PBE0-D3(BJ)//ωB97X-D3(BJ) gives gaseous TaF(OH) (name: fluoro(hydroxo)tantalum) (remark: not checked against measurements; a ground state's spin is unsure) an IE_v of 7.77 eV, an adiabatic IE of 7.37 eV, a VEA of 0.84 eV, an adiabatic electron affinity of 0.84 eV and a vertical detachment energy (VDE) of the anion of 0.88 eV.
optB88-vdW//rev-vdW-DF2 gives the elementary step NH2NH* + * → NHNH* + H* on Ir(211) (remark: not checked against measurements) a Δ_rE for separately adsorbed species of -0.60 eV.
transition-state theory on optB88-vdW//r²SCAN+rVV10 (no better than guessing on published processes) gives the initial uptake of methoxo(methyl)bis(methylcyclopentadienyl)hafnium after the inhibitor butylphosphonic acid (100 Pa; a layer with a one-molecule gap in each cell wherever it stays) on bare Cu(111) as against amorphous HfO2 with 6.7 × 10¹⁴ OH/cm² (p_precursor = 10 Pa) (remark: r2SCAN+rVV10 missed its lab check on sticking probabilities; first steps on ideal surfaces, not a film's selectivity; one patch of a glass that a learned potential made; this approach missed its lab check on selectivity; uptake on Cu(111) may be too low; uptake on HfO2 is rough) a log10 of the relative uptake rate on Cu(111) versus HfO2 at 250 °C of -19.9 and a log10 of the relative uptake rate on Cu(111) versus HfO2 at 350 °C of -17.0.
r²SCAN+rVV10//rev-vdW-DF2 predicts that the dissociation of adsorbed CH3NH to adsorbed CH2NH and H on Sc/Si-terminated ScSi(010) (unit cell with c < a < b) (remark: not checked against measurements) has a Δ_rE for separately adsorbed species of 0.63 eV.
r²SCAN with semicore states gives an In atom (bonded to 6 O at 2.12 to 2.26 Å) in amorphous In2O3 (defect-free, quenched sample 4) (remark: such values missed their lab check, which had only other elements; a learned potential made the glass) a C_Q (e²qQ/h) of ¹¹⁵In of 173 MHz.
r²SCAN+rVV10 gives an m-ZrO2 (010) slab in vacuum (P21/c, 6 cation layers) (-3% in-plane biaxial strain, unpassivated) (remark: not checked against measurements) an average bond length d_avg of surface O coordinated to 2 metal atoms of 1.97 Å, an average Bader charge of surface O_2c of -1.23 e, an average bond length d_avg of surface O coordinated to 4 metal atoms of 2.21 Å and an average Bader charge of surface O_4c of -1.37 e.
PBE0-D3(BJ)//ωB97X-D3(BJ) (ωB97X-V for some structures) predicts that the bimolecular gas-phase exchange WOF4 + Si2H6 → WH(O)F3 + SiH3SiH2F (remark: not checked against measurements) has a ΔH‡(298 K) relative to separated reactants on the singlet surface of 78.5 kJ mol⁻¹.
transition-state theory on rev-vdW-DF2//r²SCAN+rVV10 predicts that the reaction Ru(tmm)(CO)3 → C7H5O3Ru* + H* (by C-H scission; Ru(tmm)(CO)3 = tricarbonyl(trimethylenemethane)ruthenium) at a full inhibitor layer of butanethiol (bound by BuSH → C4H9S* + ½ H2; 5.7 per nm²), less one molecule per cell, on bare Ru(0001) (1.57 nm² cell, gas at 10 Pa) (remark: not checked against measurements; an unconfirmed saddle; assumes that the H is carried off; with estimated vibrations) has a log10 of the net rate per site in s⁻¹ at 150 °C, ignoring competing reactions of -11.2, a log10 of the net rate per site in s⁻¹ at 250 °C, ignoring competing reactions of -9.3 and a log10 of the net rate per site in s⁻¹ at 350 °C, ignoring competing reactions of -8.0.
HSE06 (relaxed in HSE06) predicts that Cl on O's site in amorphous InGaZnO4 (cooled at 3 K/ps) (at an O site originally bonded to Ga at 1.89 Å, Ga at 1.89 Å, Ga at 1.92 Å) (remark: a learned potential made the glass; not checked against measurements; one site in one model; includes a lasting rearrangement of the glass) has a transition level ε(+/-) measured down from the CBM of -0.76 eV.
ωB97M-V/C-PCM//B3LYP-D4 predicts that the splitting of the silicon model compound Si(SiH3)(OH)F-SiH3 at the Si-Si bond by the OH⁻ anion in water (microsolvated by 3 extra waters, 1 mol/L etchant, associative route) (remark: this method missed its lab check) has a ΔG‡(25 °C, largest rise from reactants or any earlier minimum) of 36.8 kJ mol⁻¹ and a log10 of the reaction rate per bond in 1/s from the Eyring equation at 25 °C with 1 M etchant of 6.3.
r2SCAN gives Br substituting for O (BrO) in sapphire (alumina) (total magnetic moment 1 μB for q = 0 and 0 μB for q = -1) (remark: one charge is never the lowest (negative U); such values missed their lab check) an E(q = 0, R_eq of q = -1) − E(q = 0, R_eq of q = 0) of 1.80 eV, a Huang–Rhys factor S for relaxation in charge state 0 from the geometry of charge state -1 of 27, an effective vibrational energy ħΩ of the charge 0 state along the 0/-1 configuration coordinate of 59 meV, an effective vibrational energy ħΩ of the charge -1 state along the 0/-1 configuration coordinate of 64 meV and a 0 K emission peak width (FWHM) for capture of a VBM hole by the -1 charge state of 0.86 eV.
PBEsol gives an isolated Cu adatom at an Mg-alloyed A-type step edge on Cu(111) (Mg in alternate edge sites) (remark: the same calculation in r2SCAN+rVV10 missed its lab check on metal adatoms; the adatom is metastable, as it's lower once it enters or rearranges the surface; the added element's arrangement is assumed) an adatom adsorption energy at the lower step edge, referenced to the isolated atom (negative if bound) of -3.705 eV.
r2SCAN predicts that monoclinic (P21/c) Hf0.5Zr0.5O2 with Ba on 6.25% of the cation sites and compensating vacancies on 3.12% of the O sites (clamped to the polar phase's (111) plane at +2% biaxial strain, in its own lowest orientation, one quasi-random Hf15Zr15Ba2O62 cell) (remark: not checked against measurements) has a direction-averaged clamped-strain static permittivity of 20.3, a static ε_zz at fixed strain, z along the film normal, the long axis at about 55° and the twofold axis at about 55° to z, and z within the obtuse angle of 21.4, a direction-averaged optical permittivity of 4.77, a minimum principal value of the static relative permittivity tensor at fixed strain of 16.9, an intermediate principal low-frequency dielectric constant at constant strain, ionic plus electronic of 21.6 and a highest principal component of the static clamped-strain permittivity of 22.4.
HSE06 predicts that the H-C pair (H_i–C_i) in diamond cubic silicon (Fd-3m, No. 227) (total magnetic moment 1 μB for q = 0 and 0 μB for q = -1) (remark: such barriers missed their lab check, and real ones can be far lower) has a classical electron capture barrier at charge 0 from the configuration coordinate diagram of 0.02 eV, a Marcus activation energy for electron capture by the defect in charge state 0 of 0.02 eV and a Marcus barrier for hole capture in charge state -1 of 0.93 eV.
r2SCAN predicts that (Ge, Ti)-codoped t-Hf0.5Zr0.5O2 (P42/nmc) with dopants on 3.12% and 3.12% of cation sites, respectively (zero stress, one Hf15Zr15GeTiO64 special quasirandom structure (SQS)) (remark: not checked against measurements) has a shortest lattice parameter of the pseudocubic cell of 5.066 Å, a middle pseudocubic lattice parameter of 5.071 Å and a longest pseudocubic lattice parameter of 5.229 Å.
B2GP-PLYP-D3(BJ)//ωB97X-D3(BJ) predicts that the gas-phase DEA reaction H2CS + e⁻ → CH2 + S⁻ (remark: not checked against measurements) has a 0 K thermochemical threshold energy of 3.46 eV.
transition-state theory on ωB97M-V//r²SCAN+rVV10 predicts that the reaction [C11H19O2]* + HfCl4 → Cl* + [C11H19O2]HfCl3* at a full inhibitor layer of 2,2,6,6-tetramethyl-3,5-heptanedione (enol) (bound by Hthd + OH* → C11H19O2* + H2O; 1.7 per nm²) on amorphous HfO2 with 6.7 OH per nm² (1.19 nm² cell, gas at 10 Pa) (remark: not checked against measurements; an unconfirmed saddle; one patch of a glass that a learned potential made; with estimated vibrations) has a log10 of the rate constant from the adsorbed state in s⁻¹ at 250 °C of 12.4 and a log₁₀ of the forward reaction rate per surface site (s⁻¹) at 250 °C, back reaction ignored of 3.8.
ωB97M-V//PBE0-D3(BJ) gives the gas-phase reaction Nb(NMe2)5 + NH3 → Nb(NH2)(NMe2)4 + HNMe2 (remark: not checked against measurements) a reaction enthalpy at 298 K of -1.9 kJ mol⁻¹, a Gibbs free energy of reaction at 298 K and 1 bar of -14 kJ mol⁻¹, a Gibbs free energy of reaction at 500 K and 1 bar of -22 kJ mol⁻¹ and a Gibbs free energy of reaction at 700 K and 1 bar of -30 kJ mol⁻¹.
r²SCAN + a Boltzmann size-effect model predicts that CrB-type nickel monoboride (monocrystalline with (111) top facet, current flow in the plane of that facet and normal to [1-10], zero surface specularity) (remark: not checked against measurements; its bulk resistivity comes from a calculation that missed its lab check) has a line resistivity at 295 K (5 nm CD, aspect ratio 1) of 28.7 micro-ohm cm, a line resistivity at 295 K (10 nm CD, aspect ratio 1) of 19.1 micro-ohm cm and a line resistivity at 295 K (20 nm CD, aspect ratio 1) of 14.2 micro-ohm cm.
ωB97X-D3(BJ) predicts that gaseous GaMe3(NCMe) (name: (acetonitrile)trimethylgallium) has a ZPE of 4.199 eV.
r²SCAN+rVV10 predicts that lithium- and niobium-codoped wurtzite GaN, with 4.17% and 4.17% of cation sites occupied, respectively (stress-free, Ga44Li2Nb2N48 SQS supercell, one configuration, monodomain) (remark: not checked against measurements) has an elastic modulus C11 of 334 GPa, an elastic modulus C12 of 131 GPa, an elastic modulus C13 of 98 GPa, an elastic modulus C33 of 358 GPa and an elastic modulus C44 of 88 GPa.
ωB97M-V//ωB97X-D3(BJ) gives the gas-phase dissociative ionization e⁻ + ZnMe(OSiMe3) → Zn(OSiMe3)⁺ (rearranged) + CH3 + 2 e⁻ (remark: not checked against measurements) a 0 K thermochemical threshold energy of 9.31 eV.
HSE06 predicts that Zr on Si's site in 4H-SiC (P63mc) (on the 2a site with 4 C neighbours at a mean 1.88 Å) has a nearest-neighbour Zr–C distance, charge state 0 of 2.10 Å and an off-center distance of the Zr dopant, charge state 0 of 0.07 Å.
r²SCAN+rVV10 gives an inhibitor layer of butanal (bound by butanal + H* → C4H9O*) on beta-Si3N4 (0001) with 6.0 OH and 6.0 NH groups per nm² (simulation cell cross-section 1.50 nm²) (remark: this method missed its lab check on layers' densities and losses; the slab has a lower form; this layer may not form) a stepwise reaction energy per added molecule for a coverage increase from 0 to 0.7 molecules/nm² of -0.89 eV, a stepwise reaction energy per added molecule for a coverage increase from 0.7 to 1.3 molecules/nm² of -0.91 eV, a stepwise reaction energy per added molecule for a coverage increase from 1.3 to 2 molecules/nm² of -0.93 eV, a stepwise reaction energy per added molecule for a coverage increase from 2 to 2.7 molecules/nm² of -0.73 eV, a stepwise reaction energy per added molecule for a coverage increase from 2.7 to 3.3 molecules/nm² of -0.61 eV and a stepwise reaction energy per added molecule for a coverage increase from 3.3 to 4 molecules/nm² of -0.57 eV.
DLPNO-CCSD(T)/CBS//B3LYP-D4 plus ωB97M-V/SMD solvation gives the reaction HCl + Y(OH)2(OYF(OH)(H2O))(H2O) → YFCl(OH)(H2O) + Y(OH)3(H2O) in water (non-ionized species at 1 mol·L⁻¹ in pure water, solvent not modeled explicitly) (remark: checked against only a few measurements) a G(products) − G(reactants) at 25 °C of -38.6 kJ mol⁻¹.
ωB97X-D3(BJ) predicts that the reactant complex of the gas-phase protolysis WOF4 + HCOOH → WO(HCOO)F3 + HF (singlet) has a tungsten–fluorine distance for the bond that the reaction cleaves of 1.92 Å, a Mayer bond order of the reaction's scissile W–F bond of 0.81, a hydrogen–oxygen distance for the bond that the reaction cleaves of 0.99 Å, a Mayer bond order of the reaction's scissile H–O bond of 0.91, a W–O distance (bond formed in the reaction) of 2.34 Å and a Mayer bond index of the W-O bond that the reaction creates of 0.27.
r²SCAN+rVV10 predicts that Pca2₁ HfO2 with 3.12% Mg on cation sites, compensated by vacancies on 1.56% of O sites ((111) film, ε_xx = ε_yy = -2%, single SQS cell (Hf31MgO63)) (remark: not checked against measurements) has an a-axis lattice parameter of 5.178 Å, a unit-cell edge b of 4.987 Å and a unit-cell dimension along the c axis of 5.022 Å.
r²SCAN+rVV10 predicts that CH2F2 on unpassivated, bare W(110) (associative (non-dissociative) adsorption at 0.88 nm⁻²) has an E_def(surface) of 0.02 eV, a distortion energy of the adsorbate, E_dist,ads of 0.02 eV, an E_int between the deformed adsorbate and surface of -0.40 eV, a nonlocal vdW term of the adsorption energy of -0.22 eV, a change in zero-point energy upon adsorption of 0.02 eV and an ω_max of the adsorbate (harmonic) of 3134 1/cm.
LDA predicts that indium- and yttrium-codoped wurtzite AlN, with 16.7% and 16.7% of cation sites occupied, respectively (zero stress, one Al32In8Y8N48 special quasirandom structure (SQS)) (remark: the same calculation in r2SCAN+rVV10 missed its lab check) has a k_t^2 of 9.6 %.
PBEsol on rescaled r²SCAN geometries gives H at an interstitial site (H_i) in hexagonal Ti (titanium) (P63/mmc, No. 194) (alternative low-energy site, H coordinated by 4 Ti, 1.76 Å from the nearest ideal Ti position) (remark: not checked against measurements) a relative energy E_rel with respect to the site most favoured by r2SCAN (H with 6 neighbouring Ti, no zero-point correction) of 0.12 eV.
r²SCAN on HSE06 geometries predicts that P substituting for N (PN) in wurtzite aluminum nitride (P63mc, No. 186) (charge +3, spin 1/2, about C1 symmetry, nucleus: Al with 3 N at 1.83 to 1.85 Å and 1 P at 2.51 Å, 2.51 Å from the atom with the most spin) (remark: a lower, rearranged state exists; the isotropic part lacks core polarization) has an isotropic component of the aluminum-27 hyperfine interaction of 1.87 MHz and an axial part b of the aluminum-27 hyperfine interaction (A∥ = A_iso + 2b) of 6.82 MHz.
PBE0-D3(BJ)//ωB97X-D3(BJ) gives cleavage of the AlCl–NH2 bond in gas-phase AlCl(NH2) (remark: not checked against measurements) a D_0 of 2.52 eV.